Simulation summary

polar orthorhombic (Pca21) HfO2 with Ba on 3.12% of the cation sites and compensating vacancies on 1.56% of the O sites, (111) film at 0% biaxial strain, one quasi-random Hf31BaO63 cell
functional: PBEsol
remark: not checked against measurements
calculated band gap (counting any defect levels): 3.9 eV

tetragonal (P42/nmc) Hf0.75Zr0.25O2 with La on 6.25% of the cation sites and compensating vacancies on 1.56% of the O sites, stress-free, one quasi-random Hf23Zr7La2O63 cell
functional: HSE06
remark: not checked against measurements; the tetragonal cell is distorted, and is tetragonal only on average
calculated band gap (counting any defect levels): 5.6 eV

wurtzite AlN with Be on 12.5% of the cation sites and Zr on 12.5% of the cation sites, stress-free, one quasi-random Al36Be6Zr6N48 cell
functional: r2SCAN+rVV10
remark: the same calculation in HSE06 missed its lab check
calculated band gap (counting any defect levels): 2.6 eV

layered hexagonal (held flat) Al0.67Sc0.33N with La on 8.33% of the cation sites, clamped to the wurtzite phase's (0001) plane at +3% biaxial strain, one quasi-random Al28Sc16La4N48 cell
functional: HSE06 on r2SCAN+rVV10 geometries
remark: this method missed its lab check
calculated band gap (counting any defect levels): 2.2 eV